First-principles data

orthorhombic AsGeSe in #52, 2D form, N = 3 layers
functional: PBE+D3(BJ)
ionization potential (IP): 5.52 eV

S2Se2SnW, 2D form
functional: GGA-PBE
computed bandgap: 0.00 eV

Ga2In2SeTe3, 2D form
functional: DFT-LDA
remark: doubtful: it includes the strain energy of another functional's geometry
E_form: -0.28 eV atom⁻¹

rhombohedral Al3As4In2Sb(11-20) surface in #160, film thickness 8.4 Å
functional: GGA-PBEsol
average nearest-neighbor distance: 2.503 Å
film thickness measured between the outermost atomic centers: 7.307 Å
min. internuclear distance: 2.431 Å

trigonal AlCd2GaS14Y6 in #143
functional: DFT-LDA
V/N: 19.8 Å³ per atom

wurtzite AgBr(11-20) surface in #186, film thickness 17.4 Å
functional: GGA-PBEsol
surface energy γ: 0.06 J/m²

trigonal NiSn2Zn in #164
functional: GGA-PBE
mean density of states in a window of roughly ±0.2 eV centred on E_F: 0.416 states/eV per atom
average band velocity magnitude at E_F: 8.425 10⁵ m/s

orthorhombic Cl5K3Na2 in #71
functional: PET-OMat-S+D3(BJ) (machine-learned potential)
bulk modulus: 21 GPa

Pd2GeSi in Pmma, (100) surface, 9.8 Å film
functional: GGA-PBEsol
mean density of states in a window of roughly ±0.2 eV centred on E_F: 0.244 states/eV per atom

ZrAl3 in C2/m, W substituting for Zr, 1 in 8
functional: GGA-PBEsol
mean density of states in a window of roughly ±0.4 eV centred on E_F: 0.304 states/eV per atom

orthorhombic Co2FePt in #47
functional: EAM (force field)
remark: without LO-TO splitting
highest Γ-point phonon frequency: 288 cm⁻¹

Mg3ZnO4 in Pm-3m, In substituting for Zn, 1 in 4
functional: GGA-PBE
a: 4.333 Å
mean dopant-site bond length (CN = 6): 2.226 Å
volume change per atom: 4.337 %